GaB2As3 (P3m1) | SCAN | computed minimum direct band gap: 0.764 eV